Simulation summary

Q: What does HSE06 give for α-quartz SiO2 (+6.75% shear strain between [1-100] and [0001])?
A: The lowest optical phonon at the zone centre (negative if imaginary) is 76.39 cm⁻¹.

Q: What does LDA give for GaAlB2Sb4 (Pmm2)?
A: The lowest optical phonon at the zone centre (negative if imaginary) is 62.84 cm⁻¹.

Task: estimate the PBEsol result for trigonal VCrC (P3m1, no. 156) (on the lattice of HfCrC).
Answer: lowest optical phonon at the zone centre (negative if imaginary) 228.1 cm⁻¹

Task: estimate the PET-OMAD-S (machine-learned potential) result for monoclinic Pt6SiGe3 (C2/m, no. 12) (-0.8% uniaxial strain along [100]).
Answer: lowest optical phonon at the zone centre (negative if imaginary) 49.11 cm⁻¹